When vacancy-assisted Cr migration in cubic RuTi (Pm-3m, No. 221) (substitutional on the Ti site, paired with a Ti vacancy, chemical potentials limited by the elemental phases or spontaneous vacancy formation, competing compounds neglected) is calculated with DFT (r2SCAN) (remark: this method missed its lab check; an upper bound; diffusion in real samples may be far faster), the activation energy for diffusion including vacancy formation in the ruthenium-rich limit is 4.76 eV and the activation energy for diffusion including vacancy formation in the titanium-rich limit is 6.46 eV.
We ran RPBE on r²SCAN geometries on vacancy-assisted Ta migration in hexagonal ZrB2 (P6/mmm, No. 191) (substitutional on the Zr site, paired with a Zr vacancy, chemical potentials limited by the elemental phases or spontaneous vacancy formation, competing compounds neglected) (remark: the same calculation in r2SCAN missed its lab check; may not be converged with the cell's size; diffusion in real samples may be far faster) and found that its activation energy for diffusion including vacancy formation in the zirconium-rich limit is 11.39 eV and its activation energy for diffusion including vacancy formation in the boron-rich limit is 8.40 eV.